crystal  space group  case  theory  remark  largest spin moment on one atom [μB]
FePS₃  No. 12  2D sheet, 2 layers  LDA  -  2.993
HfVO4  P21  (001) surface, 5.0 Å film  PBEsol  -  0.767
β-Ge₃N₄  -  neutral vacant Ge site, 28-atom cell  PBEsol  doubtful  0.708
CrO₄Ta  No. 109  -  PBE+U  -  2.937